{"formula": "Rh2Co3(10-11) surface", "sg": "R-3m", "case": "4.5-Å-thick slab", "xc": "PBEsol+DMFT", "highest long-lived on-site d-electron moment in the paramagnetic (PM) phase [Bohr magnetons]": 1.461, "maximum instantaneous local moment of a d shell [Bohr magnetons]": 1.843, "QP mass enhancement": 2.902}
{"formula": "CoCu", "sg": "R-3m", "case": "(11-20) surface, 5.0 Å film", "xc": "PBEsol+DMFT", "highest long-lived on-site d-electron moment in the paramagnetic (PM) phase [Bohr magnetons]": 1.354, "maximum instantaneous local moment of a d shell [Bohr magnetons]": 1.774, "QP mass enhancement": 3.038}